- B6 Co4 O13 in I4̄3m: r2SCAN maximum local spin moment 2.640 μB
- Al1 La2 Ni1 O6 in P4/mmm: PBEsol (remark: doubtful) maximum local spin moment 0.279 μB
- inverse Heusler Mn2CoAl in F-43m: PBE (remark: doubtful) maximum local spin moment 2.397 μB
- Bi2 O12 Pb7 V1 in C2: PBE+U maximum local spin moment 0.970 μB